With DFT (PBE), we obtain for GePbCSn in Pmm2 an average volume per atom of 24.2 Å3/atom.